Computed values

AlGaAs2 (space group No. 156); GFN1-xTB (tight binding); volume 23 Å³ per atom
Ca3GeS (space group No. 74), -3% uniaxial strain along [010]; LDA; energy relative to the unstrained cell 4.273 meV/atom; uniaxial stress, positive in tension -1.745 GPa
SnGe2SiO8 (space group P2/m), -1% biaxial strain in the (001) plane; rigid-ion Morse (force field); energy relative to the unstrained cell 2.772 meV/atom; mean in-plane stress, positive in tension -4.642 GPa
Zr2PbBaO6 (space group No. 25); PBEsol+U; calculated smallest direct gap 3.554 eV
Ag2Sc (space group No. 139); LDA; density of states within about 0.2 eV of the Fermi level 0.404 states/eV per atom; mean Fermi velocity 5.150 10⁵ m/s
Ta2LiKO6 (space group No. 65); TPSS; calculated band gap 2.3 eV
A-type Y2O3 (space group No. 164), +2% biaxial strain in the (10-10) plane; PBEsol; lowest optical phonon at the zone centre (negative if imaginary) 135.6 cm⁻¹
Mo (space group No. 229); PBEsol; density 10.42 g/cm³; mean distance to the nearest neighbour 2.708 Å; lattice constant a 3.127 Å; mean distance from the Mo site to its 8 nearest neighbours 2.708 Å; vs experiment: density = 10.28 g/cm³ (bcc, 293 K), a = 3.15 Å (bcc, 298 K)